First-principles data

## TaTiHf4Nb2Si8 (space group Cmmm)
PET-OMAD-S (machine-learned potential) results
remark: doubtful: the cell and its end members may not have kept one structure
energy of mixing from TiHf2NbSi4 and TaHf2NbSi4 in the Pmmm structure: -0.239 meV/atom

## delta′-dititanium nitride (space group I4_1/amd), O_{i}^0, calculated in a cell of 30 atoms
DFT (PBEsol) results
density of states within about 0.4 eV of the Fermi level: 0.476 states/eV per atom

## Cd8Se5Te3 (space group Cm), Br_{Se} (site 1 of 5), 1 of 10 replaced
DFT (PBEsol) results
lattice constant a: 29.91 Å
lattice constant b: 4.448 Å
lattice constant c: 7.696 Å
mean distance from the doped site to its 4 nearest neighbours: 2.891 Å
change in volume per atom: 1.937 %

## Sc2InAlN4 (space group Pmmm), neutral In-on-Sc antisite, 32-atom cell, from the pure elements
PET-MAD-S 1.6 (machine-learned potential) results
formation energy: 4.70 eV

## rhombohedral Bi2Se3 (space group R-3m), sheet, 1 layer
PBE+D3(BJ)+SOC results
remark: doubtful: it includes the strain energy of another functional's geometry
formation energy: -0.25 eV per atom

## PtNiSi (space group I-4m2), (100) surface, 7.8 Å film
DFT (PBEsol) results
work function: 5.08 eV

## potassium hexafluorobromate (space group R-3)
MACE-MPA-0+D3(BJ) (machine-learned potential) results
volume: 16.5 Å³ per atom

## half-Heusler yttrium platinum bismuthide, Sb_{Bi}, 1 of 8 replaced
DFT (PBE) results
substitution energy: -0.47 eV